{"compound": "amorphous SiO2 with 4.1 OH per nm²", "system": "trichloro(cyclopentadienyl)hafnium adsorbed on a full inhibitor layer of acetic acid (bound by AcOH + OH* → C2H3O2* + H2O; 3.4 per nm²), less one molecule per cell,, 1.45 nm² cell, gas at 10 Pa", "method": "transition-state theory on ωB97M-V//r2SCAN+rVV10", "remark": "not checked against measurements; one patch of a glass that a learned potential made; the slab has a lower form; with estimated vibrations", "log10(θ) at adsorption-desorption equilibrium for the intact molecule, 250 °C, reactions ignored": -4.3}